Simulation summary

Crystal, System, Theory, Result
first transition state in the aqueous cleavage of the Si-As bond of SiH2(OH)-AsH2 (a cluster model of arsenic-doped silicon) by water (helped by H3PO4), "3 further explicit waters, etchant at 1 mol/L, direct path with no adduct; at this point: H transfer", ωB97M-V/SMD//B3LYP-D4, Wiberg bond order (WBO) of the silicon–arsenic bond to the leaving group 0.88; IAO charge on the central Si atom 1.02 e; net atomic charge of the leaving As from IAO population analysis 0.25 e
the second transition state in the aqueous cleavage of the Si-As bond of SiF3-AsH2 (a cluster model of arsenic-doped silicon) by F⁻, "3 further explicit waters, etchant at 1 mol/L, associative path; at this point: Si-O forms", ωB97M-V/SMD//B3LYP-D4, Wiberg bond order (WBO) of the silicon–arsenic bond to the leaving group 0.84; IAO charge on the central Si atom 1.76 e; net atomic charge of the leaving As from IAO population analysis -0.19 e; Si-O Wiberg bond order (forming bond) 0.09